Simulation summary

## VWTaC3(11-20) (P3m1, no. 156), d_slab = 7.6 Å
rev-vdW-DF2 results
remark: doubtful: it includes the strain energy of another functional's geometry
surface energy: 3.31 J/m^2

## NbNiSi(001) (Pnma, no. 62), d_slab = 7.0 Å
r2SCAN meta-GGA results
surface energy: 2.86 J/m^2